Simulation summary

- BaS2O (Aea2): LDA (remark: doubtful: it includes the strain energy of another functional's geometry) enthalpy of mixing ΔH_mix from the Aea2 end members BaO3 and BaS3 117.1 meV atom⁻¹